DFT results

According to r2SCAN+rVV10, the reaction Si-H* + HfI4 → Si-HfI3* + HI (ligand exchange on a hydrogen-ended surface) on Si(100)-(2×1), with one H on each dimer atom (1.18 nm² cell) has a product-state bond length of the newly formed Hf–Si bond of 2.65 Å.